tetragonal K<sub>2</sub>LiScCl<sub>6</sub>(100) surface [I4/m], film thickness 3.4 Å
functional: HSE06
surface energy σ: 0.31 J/m²

CrP2 [C2/m], (100) surface, 14.1 Å film
functional: r²SCAN
surface energy σ: 1.50 J/m²

tetragonal SrY<sub>4</sub>Rh<sub>5</sub>(110) surface [P4/mmm], film thickness 7.2 Å
functional: PBEsol
surface energy σ: 1.34 J/m²

tetragonal SrIr<sub>2</sub>Ge<sub>2</sub>(100) surface [I4/mmm], film thickness 6.3 Å
functional: PBEsol
surface energy σ: 1.53 J/m²

monoclinic Pd<sub>6</sub>Au<sub>5</sub>Ag(001) surface [P2/m], film thickness 13.7 Å
functional: EAM (force field)
surface energy σ: 1.26 J/m²

rhombohedral InTeS<sub>2</sub>(11-20) surface [R-3m], film thickness 7.5 Å
functional: r²SCAN
surface energy σ: 0.36 J/m²

monoclinic copper(II) hexafluorozirconate(001) surface [C2/m], film thickness 12.4 Å
functional: mBEEF
remark: doubtful: it includes the strain energy of another functional's geometry
surface energy σ: 0.22 J/m²

tetragonal ZrTi<sub>2</sub>Mn(110) surface [P4/mmm], film thickness 6.4 Å
functional: r²SCAN
surface energy σ: 2.04 J/m²

trigonal Rb<sub>2</sub>LiAlF<sub>6</sub>(11-20) surface [P-3m1], film thickness 11.7 Å
functional: r2SCAN+SOC
remark: doubtful: it includes the strain energy of another functional's geometry
surface energy σ: 0.33 J/m²

KTlO2 [R-3m], (11-20) surface, 3.4 Å film
functional: LAK
remark: doubtful: it includes the strain energy of another functional's geometry
surface energy σ: 0.58 J/m²

rhombohedral YNi<sub>4</sub>Ga<sub>2</sub>Al(10-10) surface [R-3m], film thickness 3.5 Å
functional: PBEsol
surface energy σ: 1.83 J/m²

VMo11 [Immm], (001) surface, 19.8 Å film
functional: PET-MAD-S 1.6 (machine-learned potential)
surface energy σ: 2.97 J/m²

monoclinic CdHg<sub>2</sub>Te<sub>3</sub>(010) surface [Cc], film thickness 6.9 Å
functional: Stillinger-Weber (force field)
surface energy σ: 0.51 J/m²

La2ScTiO6 [P21/c], (010) surface, 11.3 Å film
functional: MACE-MPA-0 (machine-learned potential)
surface energy σ: 0.86 J/m²

orthorhombic Pt<sub>2</sub>Cu(010) surface [Cmcm], film thickness 11.5 Å
functional: PBEsol
surface energy σ: 2.44 J/m²

tetragonal Y<sub>4</sub>CSn<sub>2</sub>(100) surface [I4/mmm], film thickness 11.8 Å
functional: HSE06
remark: doubtful: it includes the strain energy of another functional's geometry
surface energy σ: 1.23 J/m²

monoclinic trivanadium tetrasulfide(010) surface [C2/m], film thickness 6.4 Å
functional: PBEsol
remark: not the ground state; doubtful: this method may have relaxed the cell to another structure than the given one
surface energy σ: 1.11 J/m²

orthorhombic samarium(III) sulfide(001) surface [Pnma], film thickness 7.5 Å
functional: PBEsol
surface energy σ: 0.58 J/m²

tetragonal HfZrNb<sub>2</sub>Sn<sub>2</sub>(100) surface [I4mm], film thickness 8.0 Å
functional: SOGGA
remark: doubtful: it includes the strain energy of another functional's geometry
surface energy σ: 2.26 J/m²

trigonal AuPd<sub>2</sub>InSn<sub>2</sub>(10-10) surface [P-3m1], film thickness 11.9 Å
functional: r2SCAN+SOC
remark: doubtful: it includes the strain energy of another functional's geometry
surface energy σ: 0.60 J/m²

monoclinic Pt<sub>5</sub>Cu<sub>7</sub>(010) surface [C2/m], film thickness 12.1 Å
functional: BEEF-vdW
remark: doubtful: it includes the strain energy of another functional's geometry
surface energy σ: 1.57 J/m²

monoclinic SrAsH(110) surface [P2<sub>1</sub>/m], film thickness 15.8 Å
functional: LDA
remark: doubtful: it includes the strain energy of another functional's geometry
surface energy σ: 0.44 J/m²

tetragonal IrRhNi<sub>2</sub>(100) surface [I-4m2], film thickness 3.6 Å
functional: SevenNet-0 (machine-learned potential)
surface energy σ: 2.01 J/m²

Sc5CuZn4 [P4/mmm], (101) surface, 9.6 Å film
functional: PET-MAD-S 1.6 (machine-learned potential)
surface energy σ: 1.65 J/m²